BaMo2O4 (P21212) / r2SCAN+U / calculated least direct gap 2.59 eV
F7 Fe1 V1 (Imma, #74) / r2SCAN+U / calculated least direct gap 1.99 eV
S1 Sb1 Se1 Tl1 (P21/m, #11) / HSE06 / calculated least direct gap 0.75 eV / calculated band gap with spin-orbit coupling 0.55 eV
Ge1 Mo1 P6 Si1 (P1, #1) / HSE06 / calculated least direct gap 0.88 eV